Simulation summary

RPBE//r2SCAN+rVV10 gives the reaction Hf* + 4 F* + 2 PMe3(g) → Hf vacancy + HfF4(PMe3)2(g) at a top Hf atom (originally bonded to 5 F and 1 O) on amorphous HfO2 with 6.7 F per nm² (1.19 nm² cell) (remark: not checked against measurements; one patch of a glass that a learned potential made; the surface is metastable, as it has a lower form) a net reaction energy per atom removed of 0.76 eV.
PBE0-D3(BJ) on r2SCAN+rVV10 geometries gives one H2O molecule in a-SiO<sub>2</sub> (most stable site in a single supercell, center 2.94 Å from the nearest unperturbed host atom, shortest guest–host distance d(H–O) = 2.23 Å) (remark: not checked against measurements; a learned potential made the glass) an insertion energy (from the gas phase, negative when bound) of -0.49 eV.
GGA-PBEsol predicts that the band of the antisymmetric C-H stretch of CH3 bonded to N (the higher in wavenumber of 2 such; 2 modes per cell) at the reacting site after the step O-H* + Hf(NEtMe)4 → O-Hf(NEtMe)3* + HNEtMe on 2×1-reconstructed (100) face of silicon with each row consisting of identically oriented OH–Si–Si–H dimers (1.2 nm² surface cell) (remark: not checked against measurements; the product may have lower forms) has an infrared intensity per cell for polarization perpendicular to the surface of 0.8 km/mol.
LAK on r2SCAN geometries gives an O atom (bonded to 1 In and 2 Zn; 3.59 Å from the defect) at an O vacancy holding one H (charge +1; as H on metal; the missing O was bonded to 1 In, 1 Ga and 2 Zn; nearest metals Zn at 1.8 Å, In at 2.2 Å, Zn at 2.3 Å, Zn at 3.0 Å and Ga at 3.1 Å) in a-InGaZnO<sub>4</sub> model prepared by cooling at 3 K/ps (remark: such values missed their lab check; a learned potential made the glass) a ¹⁷O quadrupole coupling C_Q (eQV_zz/h) of 2.97 MHz.
rev-vdW-DF2 predicts that Mo(321) with adsorbed MoCl<sub>5</sub> (remark: this method missed its lab check; some starts fell apart, so it may be short-lived) has an E<sub>ad</sub> (negative = bound) of -7.03 eV and a ΔE<sub>f</sub> (vs. Mo(s), HCl(g), H<sub>2</sub>(g)) of -7.69 eV.
rev-vdW-DF2 gives the reaction Ru(Me-amd)2* → Ru(Me-amd)* + Me-amd* on Ru(10-11) (Me-amd: N,N'-dimethylacetamidinate) (remark: this method puts whole depositions too far uphill) a ΔE<sub>rxn</sub> (species adsorbed separately) of 0.05 eV.